Calculated properties

[r2SCAN+rVV10] β-Si3N4(0001) with respective NH2 and NH surface densities of 6.0 and 6.0 nm⁻², reaction N-H* + Cu(hfac)(vtms) → N-Cu(vtms)* + Hhfac (first ligand exchange; vtms = vinyltrimethylsilane), A_cell = 1.50 nm² (remark: not checked against measurements): pre-reaction adsorption energy (negative = energetically favorable) = -1.36 eV, reaction energy from separated reactants to separated products = 1.31 eV, energy of reaction ΔE_r at the most favourable site studied (reactants and products both separated) = 1.01 eV, reaction energy ΔE_r before product desorption, referenced to the separated reactants = 0.64 eV, energy of desorption of the volatile reaction product = 0.67 eV